First-principles data

| formula | symmetry | system | theory | remark | result | experimental value |
|---|---|---|---|---|---|---|
| A15 V₃Ge | - | under uniaxial strain of +1.5% in the [110] direction | r2SCAN | - | density 7.019 g/cm³; mean distance to the nearest neighbour 2.430 Å; shortest distance from Ge to its first shell of neighbours 2.644 Å; longest distance from Ge to its first shell of neighbours 2.657 Å; mean transverse strain -0.537 % | - |
| cubic WCrPb₂O₆ | Fm3̄m | under uniaxial strain of +0.8% in the [110] direction | r2SCAN | - | density 9.999 g/cm³; mean distance to the nearest neighbour 2.131 Å; shortest distance from O to its first shell of neighbours 1.959 Å; longest distance from O to its first shell of neighbours 1.996 Å; mean transverse strain -0.259 % | - |
| orthorhombic FeTi₄Zr₂As₂ | Amm2 | - | r2SCAN | - | density 6.326 g/cm³; mean distance to the nearest neighbour 2.596 Å; lattice constant a 3.379 Å; lattice constant b 12.47 Å; lattice constant c 7.218 Å; mean distance from the Ti site to its first shell of neighbours 2.972 Å | - |
| tetragonal carbon dioxide (CO₂) | P4₂/mnm | - | HSE06+D3 | - | density 1.606 g/cm³; mean distance to the nearest neighbour 1.162 Å; lattice constant c 4.815 Å; shortest distance from C to another atom 1.162 Å | CO2 (solid, Pa-3): density 1.56 g/cm³ (solid) |
| orthorhombic SnTiPb₂O₆ | Pmm2 | - | HSE06 | - | density 8.499 g/cm³; mean distance to the nearest neighbour 2.039 Å; lattice constant a 3.994 Å; lattice constant b 7.925 Å; lattice constant c 4.179 Å; mean distance from the Pb site to its 12 nearest neighbours 2.889 Å | - |
| monoclinic Cd₁₁Mn₃ | C2/m | - | PBEsol | - | density 8.805 g/cm³; mean distance to the nearest neighbour 2.925 Å; lattice constant a 9.308 Å; lattice constant b 4.287 Å; lattice constant c 13.43 Å; β of the conventional cell 99.36 ° | - |
| tetragonal Ag₄AuNi | P4/mmm | - | r2SCAN | - | density 9.993 g/cm³; mean distance to the nearest neighbour 2.588 Å; lattice constant a 4.152 Å; lattice constant c 6.624 Å; mean distance from the Ag site to its 9 nearest neighbours 2.817 Å | - |
| orthorhombic CoHf₅ | Cmmm | - | r2SCAN | - | density 13.18 g/cm³; mean distance to the nearest neighbour 2.798 Å; lattice constant a 4.872 Å; lattice constant b 15.07 Å; lattice constant c 3.265 Å; mean distance from the Hf site to its 14 nearest neighbours 3.197 Å | - |
| monoclinic In₂MgSeSTe₂ | Cm | - | HSE06 | - | density 4.631 g/cm³; mean distance to the nearest neighbour 2.587 Å | - |
| cubic NbTi₃N | Pm3̄m | - | r2SCAN | - | density 5.728 g/cm³; mean distance to the nearest neighbour 2.259 Å; lattice constant a 4.172 Å; mean distance from the Ti site to its 2 nearest neighbours 2.086 Å | - |
| cubic Ir₄N | Pm3̄m | - | r2SCAN | - | density 19.50 g/cm³; mean distance to the nearest neighbour 2.195 Å; lattice constant a 4.055 Å; mean distance from the Ir site to its first shell of neighbours 2.587 Å | - |
| monoclinic ordered In₀.₅Ga₁.₅Al₂NAs₃ | Cm | - | r2SCAN | - | density 4.423 g/cm³; mean distance to the nearest neighbour 2.283 Å; lattice constant a 25.10 Å; lattice constant b 3.951 Å; lattice constant c 6.985 Å; β of the conventional cell 99.66 ° | - |
| orthorhombic HfSiC₂ | Pmm2 | - | r2SCAN | - | density 7.713 g/cm³; mean distance to the nearest neighbour 1.834 Å; lattice constant a 2.652 Å; lattice constant b 3.077 Å; lattice constant c 6.084 Å; mean distance from the Hf site to its 2 nearest neighbours 2.263 Å | - |
| trigonal ordered Ge₀.₅Sn₀.₅STe | P3̄m1 | - | r2SCAN+D3(BJ) | - | density 5.466 g/cm³; mean distance to the nearest neighbour 2.683 Å; lattice constant a 3.750 Å; lattice constant c 12.74 Å; mean distance from the Ge site to its 6 nearest neighbours 2.766 Å | - |
| tetragonal GaRu₄Sc₅ | P4/mmm | - | r2SCAN | - | density 6.872 g/cm³; mean distance to the nearest neighbour 2.755 Å; lattice constant a 3.236 Å; lattice constant c 16.12 Å; mean distance from the Ru site to its 8 nearest neighbours 2.774 Å | - |
| MgMoN2 | P3m1 | P3m1 order with 25% unlike pairs | r2SCAN | - | density 6.216 g/cm³; mean distance to the nearest neighbour 2.115 Å; lattice constant a 2.898 Å; lattice constant c 21.78 Å | - |
| rhombohedral Ga₂Al₄NiY | R3̄m | - | r2SCAN | - | density 4.413 g/cm³; mean distance to the nearest neighbour 2.529 Å; lattice constant a 4.117 Å; lattice constant c 30.37 Å; mean distance from the Ga site to its 7 nearest neighbours 2.726 Å | - |
| cubic RuIrO₃ | Pm3̄m | - | r2SCAN | doubtful: two programs disagree under PBEsol | density 9.688 g/cm³ | - |
| rhombohedral MnGeF₄ | R3̄m | - | r2SCAN+rVV10 | - | density 4.553 g/cm³; mean distance to the nearest neighbour 2.236 Å; lattice constant a 3.769 Å; lattice constant c 18.11 Å; mean distance from the F site to its 3 nearest neighbours 2.281 Å | - |
| C22H25Br2NO2S2Pb | P-1 | - | rVV10 | - | density 2.012 g/cm³; mean distance to the nearest neighbour 1.224 Å; lattice constant a 9.216 Å; lattice constant b 9.243 Å; lattice constant c 15.96 Å; mean distance from the Pb site to its 4 nearest neighbours 2.254 Å | - |
| monoclinic NbHfS₄ | C2/m | - | r2SCAN+D3(BJ) | - | density 5.372 g/cm³; mean distance to the nearest neighbour 2.488 Å; lattice constant a 13.17 Å; lattice constant b 3.474 Å; lattice constant c 6.066 Å; β of the conventional cell 117.1 ° | - |
| orthorhombic HfSrBaS₄ | Cmcm | - | HSE06 | - | density 4.724 g/cm³; mean distance to the nearest neighbour 2.632 Å; lattice constant a 6.965 Å; lattice constant b 15.41 Å; lattice constant c 6.965 Å | - |
| orthorhombic GaAlZn₂Y | P222₁ | - | r2SCAN | - | density 5.823 g/cm³; mean distance to the nearest neighbour 2.597 Å; lattice constant a 5.774 Å; lattice constant b 10.83 Å; lattice constant c 5.769 Å | - |
| trigonal NbTi₅C₃ | P31m | - | r2SCAN | - | density 5.095 g/cm³; mean distance to the nearest neighbour 2.121 Å; lattice constant a 5.307 Å; lattice constant c 4.921 Å; mean distance from the Ti site to its 3 nearest neighbours 2.119 Å | - |
| monoclinic MnRhSe₄ | C2/m | - | rev-vdW-DF2 | - | density 6.680 g/cm³; mean distance to the nearest neighbour 2.471 Å; lattice constant a 12.21 Å; lattice constant b 3.608 Å; lattice constant c 6.172 Å; β of the conventional cell 120.0 ° | - |
| monoclinic Pt₅S₅O₃ | Cm | - | r2SCAN | - | density 8.542 g/cm³; mean distance to the nearest neighbour 2.181 Å; lattice constant a 12.44 Å; lattice constant b 6.612 Å; lattice constant c 5.811 Å; β of the conventional cell 105.6 ° | - |
| monoclinic C₁₂Br₈N₄S₂ | C2/m | - | r2SCAN+D3(BJ) | - | density 3.118 g/cm³; mean distance to the nearest neighbour 1.553 Å; lattice constant a 10.16 Å; lattice constant b 7.121 Å; lattice constant c 13.32 Å; β of the conventional cell 92.48 ° | - |
| Sc4Fe | I4/m | - | r2SCAN | - | density 3.723 g/cm³; mean distance to the nearest neighbour 2.684 Å; lattice constant a 8.114 Å; lattice constant c 3.194 Å; mean distance from the Fe site to its 8 nearest neighbours 2.684 Å | - |
| tetragonal Co₂Pt₅Zr | I4/mmm | collinear AFM, moments changing sign from one (110) plane to the next | PBEsol | - | density 16.95 g/cm³; mean distance to the nearest neighbour 2.638 Å | - |
| monoclinic Ni₂Ti₃Si₃Ge | Cm | - | r2SCAN | - | density 5.594 g/cm³; mean distance to the nearest neighbour 2.334 Å; lattice constant a 9.284 Å; lattice constant b 3.885 Å; lattice constant c 7.407 Å; β of the conventional cell 111.8 ° | - |
| monoclinic C₁₆H₂₄F₄CuN₂ | C2 | - | HSE06+D3 | - | density 1.548 g/cm³; mean distance to the nearest neighbour 1.157 Å; lattice constant a 9.724 Å; lattice constant b 6.355 Å; lattice constant c 13.36 Å; β of the conventional cell 94.14 ° | - |
| monoclinic Ni₃Co₇ | C2/m | - | PBEsol | - | density 9.401 g/cm³; mean distance to the nearest neighbour 2.441 Å; lattice constant a 12.48 Å; lattice constant b 3.465 Å; lattice constant c 4.900 Å; β of the conventional cell 101.0 ° | - |